Q: What does GGA-PBEsol give for Co2ZrSi2 [I4/mmm] (-3% biaxial strain in the (110) plane)?
A: The DOS within ~0.2 eV of E_F is 0.571 states/eV per atom.

Task: estimate the GGA-PBEsol result for tetragonal sodium niobate [P4/mbm, no. 127] ((100) plane strained biaxially by +1%, remaining dimensions unchanged).
Answer: average electron effective mass 0.40 m_e

Q: What does SevenNet-l3i5 (machine-learned potential) give for cubic Zn2Cu [Fd-3m, no. 227]?
A: The cell volume per atom is 13.8 Å³/atom.

Q: What does vdW-DF-cx give for orthorhombic TiZr2VSi4 [Pmm2, no. 25] (remark: doubtful: it includes the strain energy of another functional's geometry)?
A: The E_f is -0.49 eV/atom.